DFT results

| crystal | system | theory | remark | result |
|---|---|---|---|---|
| amorphous SiO2 with an OH coverage of 4.1 nm⁻² | etch step (*O)3Si(OH) + HF(g) → (*O)2SiF(OH) + *OH (HF breaking the Si-O back bond), Si site with initial Si–O bond lengths of 1.59, 1.61, 1.64 and 1.65 Å, cell area 1.45 nm² | r2SCAN+rVV10 | not checked against measurements; one patch of a glass that a learned potential made; one site of one small amorphous model; the surface is metastable, as it has a lower form | adsorption energy before reaction (negative if bound) -0.74 eV; reaction energy (from the separated reactants to the product) -0.21 eV; reaction energy (from the separated reactants to the product, at the best site found) -1.44 eV |
| Si(111) covered by 1 ML F (one per top Si atom) | etch step (*Si)3Si• + BCl3(g) → (*Si)3SiCl + BCl2(g) (the dangling bond taking Cl from BCl3), 1.15 nm² supercell | HSE06-D3(BJ)//r2SCAN+rVV10 | not checked against measurements | adsorption energy before reaction (negative if bound) -0.35 eV; reaction energy (from the separated reactants to the separated products) 0.93 eV; reaction energy (from the separated reactants to the adsorbed products, before desorption) 0.69 eV; desorption energy of the gaseous product 0.23 eV |